Simulation summary

Within DFT-r2SCAN, interstitial Ta in monoclinic HfO2 [P21/c] (charge -1) is found to have a net Bader charge of one hafnium atom located 2.8 Å from the center of the defect, for the higher-valued of 2 kinds of site there of 2.49 e, a Bader charge of one Hf atom 3.0 Å from the defect center (lower value of the 2 types at that distance) of 2.48 e, a net Bader charge of one hafnium atom located 3.0 Å from the center of the defect, for the higher-valued of 2 kinds of site there of 2.55 e, a Bader charge of one O atom 3.1 Å from the defect center of -1.36 e, a Bader charge of one Hf atom 3.3 Å from the defect center of 2.64 e and a Bader charge of one O atom 3.4 Å from the defect center of -1.36 e.
Within DFT-r2SCAN, Y on Hf's site in HfSiO4 [I41/amd] (charge -1, atom: Hf with 8 O at 2.09 to 2.33 Å, 3.6 Å from the defect) is found to have a ground-state Bader charge of Hf of 2.73 e and a change in Hf Bader charge relative to the perfect crystal of -0.01 e.
A Hf atom (in BCl3HHfO2; bonded to 2 O and 3 Cl, and to O of the surface) of the adsorbed product of the step B-O-H* + HfCl4 → B-O-HfCl3* + HCl (earlier: BCl3 binds at O-H and loses Cl as HCl, then H2O replaces the grafted group's Cl with OH, releasing HCl (twice)) on silanol-terminated SiO₂ (α-cristobalite, (101) face) with 4.9 single ≡Si–OH sites per nm² (at a coverage of 0.61/nm²) was studied in r2SCAN on r2SCAN+rVV10 geometries (remark: the product may have lower forms), where its Bader charge on Hf in the ground state equals 2.48 e, its Bader atomic charge q(Hf) in the core-hole final state, hole charge counted equals 2.53 e and its increase in the adsorbate's Bader electron population with the core hole (an overestimate of the charge transfer) equals 0.13.
Within DFT-r2SCAN, the complex formed by oxygen-site fluorine and oxygen-site carbon in ordered Hf₀.₅Zr₀.₅O₂ [Pc] (polar orthorhombic phase, Hf and Zr in alternate (001) planes, charge -1, on the O site with 2 Hf at 2.12 to 2.24 Å and 2 Zr at 2.15 to 2.26 Å and the O site with 2 Zr at 2.03 to 2.16 Å and 1 Hf at 2.13 Å, atom: Hf with 5 O at 2.08 to 2.20 Å, 1 C at 2.15 Å and 1 F at 2.27 Å, 2.1 Å from the defect) is found to have a ground-state Bader charge of Hf of 2.53 e and a change in Hf Bader charge relative to the perfect crystal of -0.13 e.
Within r2SCAN on r2SCAN+rVV10 geometries, a Hf atom (bonded to 4 N, and to N of the surface) of intact adsorbed Hf(NMe2)4 on amorphous Si₃N₄ (NH₂: 4.3 nm⁻², NH: 4.3 nm⁻²) (at a coverage of 0.86/nm²) (remark: one small patch, and a learned potential made the glass; the surface is metastable, as it has a lower form; a bond of the surface opens) is found to have a Bader charge on Hf in the ground state of 2.36 e, a Bader atomic charge q(Hf) in the core-hole final state, hole charge counted of 2.36 e and an increase in the adsorbate's Bader electron population with the core hole (an overestimate of the charge transfer) of 0.19.